Simulation summary

crystal & space group & case & method & largest lasting moment of a d shell in the paramagnet [μB] & largest instantaneous moment of a d shell [μB] \\
\hline
Cr3HfTi2N6 & P3m1 & neutral titanium vacancy (site 2 of 2), cell size N_atoms = 48 & PBEsol+DMFT & 2.637 & 2.921 \\
awaruite (Ni3Fe) & - & - & PBEsol+DMFT & 2.522 & 2.747 \\